At the PET-OMat-S (machine-learned potential) level, triclinic FeCoPt6Cu8 (P-1) shows an average volume per atom of 13.4 A^3/atom.
At the r2SCAN meta-GGA level, CrV2MoN4 (P3m1) shows an average volume per atom of 8.7 A^3/atom.